Within r²SCAN, bcc beryllium is found to have a wavelength of the reflectance dip of 550 nm and a reflectance at the local minimum of the reflection spectrum of 39 %. Within r²SCAN, CuTiAs₂ (space group P4/nmm) is found to have a wavelength of the reflectance dip of 440 nm and a reflectance at the local minimum of the reflection spectrum of 51 %. Within r²SCAN, Rh8Pt (space group I4/mmm) is found to have a wavelength of the reflectance dip of 410 nm and a reflectance at the local minimum of the reflection spectrum of 75 %. Within r²SCAN, Rh₄TiHf₃ (space group P4/mmm) is found to have a wavelength of the reflectance dip of 510 nm and a reflectance at the local minimum of the reflection spectrum of 35 %.